{"compound": "Co3Zn2Ge", "space_group": "P-3m1", "method": "GGA-PBEsol", "ΔEf [eV per atom]": -0.2}
{"compound": "In8N7Sb", "space_group": "P-4m2", "method": "r2SCAN+SOC", "ΔEf [eV per atom]": 0.1}
{"compound": "Sr2GaSiN", "space_group": "P21/m", "method": "LDA", "remark": "doubtful: it includes the strain energy of another functional's geometry", "ΔEf [eV per atom]": -0.9}
{"compound": "CaAuGa3", "space_group": "I4mm", "method": "PET-OMat-S (machine-learned potential)", "ΔEf [eV per atom]": -0.5}
{"compound": "NbSn2S5Se", "space_group": "P3m1", "method": "RPA@r2SCAN", "ΔEf [eV per atom]": -0.7}
{"compound": "Mg5Zn3S8", "space_group": "Pm", "method": "GGA-PBEsol", "ΔEf [eV per atom]": -1.2}
{"compound": "Ir5Pd", "space_group": "P4/mmm", "method": "MACE-MPA-0 (machine-learned potential)", "ΔEf [eV per atom]": 0.0}
{"compound": "Zr2AuAl", "space_group": "I4/mmm", "method": "MACE-MPA-0 (machine-learned potential)", "ΔEf [eV per atom]": -0.5}